Calculated properties

formula & system & theory & remark & ε(+1/0) − E$_{VBM}$, Si$_{0.75}$Ge$_{0.25}$ [eV] \\
\hline
Si dangling bond (backed by two Si and one O) with added O near the interface of SiO2 on Si0.75Ge0.25(001) strained to Si & d$_{int}$ = 0.8 Å (in Si$_{0.75}$Ge$_{0.25}$, from interface #2) & TASK & one site in one model; one charge is only metastable; a lower structure may be missing; the passivant also bonds to other atoms; the same calculation in HSE06 missed its lab check & -0.22 \\